Simulation summary

With r2SCAN+rVV10, we obtain for H-covered ZrN(100) at a coverage of 28.6 H atoms/nm², starting from the clean surface (0.84 nm² surface cell) (remark: a rebuilt layer, which a real surface needn't reach; from a provisional projection) a baseline mean ICOHP per surviving Zr–N back bond, prior to modification, surface Zr that goes on to bond 1 added H of -3.20 eV and an average Zr-N back-bond ICOHP after surface modification (unbroken bonds, surface Zr with 1 added H) of -3.52 eV.